Q: What does HSE06 give for a (1 0 0)-oriented orthorhombic Fe3Ir surface (Pmmn, #59) (6.0 Å thick)?
A: The calculated E_g is 0.0 eV.

Task: estimate the r²SCAN+rVV10 result for orthorhombic TiMnSb (Pnma, #62) (remark: doubtful).
Answer: calculated E_g 0.0 eV

Task: estimate the HSE06 result for a (1 0 0)-oriented orthorhombic cesium lead tribromide surface (Cmcm, #63) (6.7 Å thick).
Answer: calculated E_g 2.4 eV

Task: estimate the LDA result for W2IrRh (I4/mmm).
Answer: calculated E_g 0.0 eV

Q: What does HSE06 give for the (110) surface of WMoPt4 (P4/mmm) (5.8 Å film)?
A: The calculated E_g is 0.0 eV.

Task: estimate the PBEsol+SOC result for a (001) film of MnAl2Ge (about 8 Å thick (on the ordered crystal's own axes)).
Answer: calculated E_g 0.0 eV

Task: estimate the HSE06+D3(BJ) result for ZrHf2SeS5 (Cm).
Answer: calculated E_g 1.6 eV

Q: What does r2SCAN give for a (1 0 0)-oriented orthorhombic MnPt5 surface (Cmmm, #65) (7.7 Å thick)?
A: The calculated E_g is 0.0 eV.

Task: estimate the r2SCAN result for a (0 0 1)-oriented orthorhombic Nb5Ru6Pt surface (Immm, #71) (12.7 Å thick).
Answer: calculated E_g 0.0 eV

Task: estimate the HISS+SOC result for a thin film exposing the (110) face of TaAu2Cu (thickness ~8 Å, Pd replacing the outermost Au atoms).
Answer: calculated E_g 0.0 eV

Task: estimate the r²SCAN+rVV10 result for ZrPt2Se5Te (Cm).
Answer: calculated E_g 0.7 eV

Task: estimate the HSE06 result for triclinic MgCdZn4S2Se4 (P1, #1).
Answer: calculated E_g 2.5 eV

Task: estimate the mBJ result for tetragonal beryllium sulphide (P42/mnm, #136).
Answer: calculated E_g 4.5 eV
In the lab, BeS (F-43m) shows a band gap of 5.5 eV.

Q: What does HSE06 give for the (10-10) surface of Zr2Ge (P-62m) (12.8 Å film)?
A: The calculated E_g is 0.0 eV.

Q: What does HSE06 give for the (010) surface of Ba2Se3 (Cmc21) (13.2 Å film)?
A: The calculated E_g is 2.2 eV.

Task: estimate the MS2 result for a (1 1 0)-oriented triclinic CsInBr3 surface (P-1, #2) (8.4 Å thick).
Answer: calculated E_g 0.0 eV

Q: What does r2SCAN give for a (1 1 0)-oriented chalcopyrite copper gallium telluride surface (6.4 Å thick)?
A: The calculated E_g is 0.4 eV.
In experiments on bulk CuGaTe2 (chalcopyrite, I-42d), the band gap is 1.24 eV.

Q: What does HSE12s give for rhombohedral Ti2Pt3Cu3 (R32, #155)?
A: The calculated E_g is 0.0 eV.

Task: estimate the PBEsol result for orthorhombic MgCdZnS3 (Imm2, #44).
Answer: calculated E_g 1.9 eV

Task: estimate the r2SCAN result for a (0 0 1)-oriented monoclinic AuSn2 surface (C2/c, #15) (6.4 Å thick).
Answer: calculated E_g 0.0 eV
When bulk AuSn2 (Pbca) is measured, the band gap is 0 eV (a metal, no gap).

Q: What does HSE06 give for the (100) surface of SrIr2Si2 (P4/nmm) (6.2 Å film)?
A: The calculated E_g is 0.0 eV.

Q: What does r2SCAN give for a (1 1 0)-oriented orthorhombic CaLa2Ni2 surface (Cmmm, #65) (12.1 Å thick)?
A: The calculated E_g is 0.0 eV.

Task: estimate the HSE06 result for a (11-20)-oriented rhombohedral RhPt3 surface (R-3m, #166) (5.5 Å thick).
Answer: calculated E_g 0.0 eV

Task: estimate the HSE06 result for orthorhombic TaNb5Ga2N2 (Amm2, #38).
Answer: calculated E_g 0.0 eV